When Rb3FeSe4 (C2) is calculated with r2SCAN+rVV10, the effective mass of holes at 3° to the c-axis is 1.6 m_0, the hole effective mass along the b axis is 3.6 m_0 and the hole effective mass at 3° from the normal to the bc plane is 16 m_0.
We ran r2SCAN with spin–orbit coupling on tetragonal TaMn2Pd9 (P4/mmm) and found that its anisotropy constant K is -0.39 MJ/m³ and its magnetic anisotropy ΔE is -0.22 meV per magnetic atom.
When orthorhombic perovskite lanthanum chromite is calculated with r2SCAN with spin–orbit coupling, the anisotropy constant K is 0.019 MJ/m³ and the magnetic anisotropy ΔE is 0.0070 meV per magnetic atom.
When tetragonal Ba6MgIn (I4/mmm) is calculated with DFT-r2SCAN, the AU is 0.27.